Simulation summary

Calculations on a surface O atom (bonded to 2 H and Hf; donating an H bond to O; 0.1 Å above the adsorbate-free surface's top heavy atom) beside intact adsorbed ZrCl4 on hydroxylated m-HfO2(-111) with terminal and bridging OH coverages of 2.3 and 2.3 nm⁻² (coverage 0.76 per nm²) with r²SCAN+rVV10 (remark: at best metastable, as a reacted form is lower; a bond of the surface opens) yield a minimum bond distance r_min(O–H) of 0.96 Å, a maximum O–H bond length of 0.99 Å, an oxygen–hafnium bond length of 2.26 Å and a length of the hydrogen bond donated to oxygen, measured between H and the acceptor of 1.74 Å.